C15 ZrZn2 by PBE => lowest zone-center optical phonon frequency (negative if imaginary) 97.82 cm-1
La2ScIn9 (P-3m1) by PET-OMAD-S (machine-learned potential) => ΔE_f -0.43 eV per atom
HfTi5C3N3 (Pm) by WC => ΔE_f -1.59 eV per atom
SnCSi2O8 (Cmmm) by r²SCAN => ΔE_f -1.51 eV per atom